Computed values

Ga6As2SbP3 (Cm, no. 8)
functional: GGA-PBEsol
volume per atom: 22.2 Å³ per atom

Hf4PtCd (C2/m, no. 12), (100) surface plane, film 11.3 angstroms in thickness
functional: r2SCAN meta-GGA
density of states within about 0.2 eV of the Fermi energy: 0.960 states/eV per atom